Task: estimate the transition-state theory on optB88-vdW//r2SCAN+rVV10 result for the reaction Hf(NMe2)4 → C8H23HfN4* + H* (by C-H scission; Hf(NMe2)4 = tetrakis(dimethylamido)hafnium) at a full inhibitor layer of methanethiol (bound by MeSH → CH3S* + ½ H2; 8.1 per nm²) on bare W(110) (1.48 nm² cell, gas at 10 Pa) (remark: not checked against measurements; a product has no bond to the surface, and might desorb; with estimated vibrations).
Answer: log10 of the reverse rate constant in s⁻¹ at 250 °C -3.9